We ran DFT-HSE06 on Mg on In's site in bixbyite In2O3 in Ia-3 (charge 0, spin 1/2, on the In site with 6 O at a mean 2.19 Å, about C2 symmetry, nucleus: In with 6 O at 2.12 to 2.24 Å, 4.45 Å from the atom with the most spin, mean of 2 alike) (remark: a lower, rearranged state exists; the isotropic part lacks core polarization) and found that its isotropic hyperfine coupling constant a_iso for ¹¹⁵In is -8.56 MHz and its anisotropic ¹¹⁵In hyperfine interaction constant b (A∥ = a + 2b) is 0.18 MHz.
When a N substitutional on O in monoclinic ZnGaInO₄ in #10 (Ga and Zn ordered in rows, charge 0, spin 1/2, on the O site with 2 Ga and 2 Zn at a mean 2.03 Å, about Cs symmetry, nucleus: In with 6 O at 2.14 to 2.22 Å, 3.22 Å from the atom with the most spin) is calculated with r2SCAN on HSE06 geometries (remark: the isotropic part lacks core polarization), the isotropic hyperfine coupling constant a_iso for ¹¹⁵In is -24.4 MHz and the anisotropic ¹¹⁵In hyperfine interaction constant b (A∥ = a + 2b) is -0.36 MHz.